First-principles data

anatase TiO2 (I41/amd), Lu substituting for Ti, 1 in 10 by r2SCAN meta-GGA => total magnetization of the cell 1 μB, largest atomic spin magnetic moment 0.158 μB